AlAg5 in P4/mmm, No. 123, uniaxial strain ∥ [100]: +1.5% by HSE06 hybrid DFT => volume 17.4 Å³ per atom
beta1-AlCu3 in Fm-3m, No. 225, uniaxial strain ∥ [001]: +2% by EAM (force field) (remark: without LO-TO splitting) => highest zone-center phonon 268 cm⁻¹